r2SCAN on HSE06 geometries run on wurtzite GaN (space group P63mc), Ru on Ga's site, charge -1, spin 2, about Cs symmetry, nucleus: Ru with 4 N at 2.13 to 2.16 Å, part of the defect and with the most spin (remark: transition-metal guests' couplings missed their lab check; the ground state is unsure; the orbital term is left out, and may be large) finished: ¹⁰¹Ru isotropic hyperfine constant = 68.9 MHz, ¹⁰¹Ru anisotropic hyperfine constant b (A∥ = a + 2b) = -7.90 MHz